{"compound": "orthorhombic Sb2 Sc3 Te1", "space_group": "Immm", "method": "r²SCAN+rVV10", "modulus of rigidity [GPa]": 44, "modulus of elasticity [GPa]": 109}
{"compound": "trigonal O2 Sc2 Se1", "space_group": "P3̄m1", "system": "temperature: 300", "method": "r2SCAN meta-GGA", "lattice contribution to the c-axis thermal conductivity at 300 K from Boltzmann transport theory at the r2SCAN level [W m-1 K-1]": 10.93}
{"compound": "InGaTe", "space_group": "Imma", "method": "r2SCAN meta-GGA", "volume per atom [Å³/atom]": 28.8}
{"compound": "tetragonal Cu2 Si2 Y1", "space_group": "P4/nmm", "method": "r2SCAN meta-GGA", "volume per atom [Å³/atom]": 15.6}
{"compound": "(311) C15 MgZn₂ surface", "space_group": "Fd3̄m", "method": "r2SCAN meta-GGA", "surface energy σ [J/m²]": 0.97}
{"compound": "(111) tetragonal Bi3 In4 Pb1 surface", "space_group": "I4/mcm", "method": "r²SCAN+rVV10", "surface energy σ [J/m²]": 0.51}
{"compound": "tetragonal Mg5 Pb1 Rh1", "space_group": "P4/mmm", "method": "r2SCAN meta-GGA", "calculated density [g/cc]": 4.85, "energy relative to competing phases [meV/atom]": 17, "cohesion energy [eV atom⁻¹]": 2.66, "density of states at the Fermi level [per eV per atom]": 0.31}
{"compound": "(105) tetragonal Fe2 Ni3 surface", "space_group": "I4/mmm", "method": "r2SCAN meta-GGA", "electron work function [eV]": 4.92}